Simulation summary

Within r2SCAN+rVV10, Bi1 Ir1 Se5 Y1 [#164] is found to have a ΔEf of -0.83 eV/atom.